| crystal | space group | theory | result | observed |
|---|---|---|---|---|
| V₃Fe₇Ca₆O₂₄ | I-43d, no. 220 | r2SCAN | Curie point Tc 630 K; mean-field estimate of the ordering temperature 1110 K; Weiss temperature -1160 K; bandwidth of spin-wave excitations 152 meV; spin wave stiffness parameter Dsw 1400 meV Å²; exchange stiffness constant 5.8 pJ/m | Ca3Fe2(Fe1.5V1.5)O12 (alloy, garnet, Ia-3d): Curie temperature 493 K (ceramic) |
| GaY₂ | Pnma, no. 62 | r2SCAN | Curie point Tc 341 K; mean-field estimate of the ordering temperature 424 K; Weiss temperature 424 K; bandwidth of spin-wave excitations 281 meV | - |